DFT results

crystal & system & method & remark & result \\
\hline
α-cristobalite SiO$_2$(101) slab terminated by 4.9 single Si–OH groups per nm² of surface & etch step (*O)2(*S)SiF + HF(g) + NH3(g) → (*O)2SiF2 + *SH + NH3(g) (HF breaking the Si-S back bond, with NH3 as the proton's relay; S in place of one of the site's O neighbours), 1.63 nm² supercell & r²SCAN+rVV10 & a proton is already shared or passed in the adsorbed state & ZPE correction to the activation energy from the adsorbed state -0.13 eV; ZPE contribution to E$_{coads}$ of both molecules before reaction 0.24 eV \\
clean Ge(001)-(2×1) & reaction Si(SiH3)4(g) → Si(SiH3)3* + SiH3* (dissociative adsorption; the two halves go to facing atoms of two dimer rows) at whichever two nearby dimer atoms give the lowest path (bare Ge and bare Ge), surface cell area 2.56 nm² & r²SCAN+rVV10 & - & zero-point energy correction to the activation energy from the adsorbed state -0.04 eV; zero-point correction to E$_{TS}$, with the separated reactants as the zero of energy -0.05 eV; ZPE correction to the adsorption energy of the unreacted adsorbed state 0.00 eV; ZPE(product) − ZPE(separated reactants) 0.02 eV \\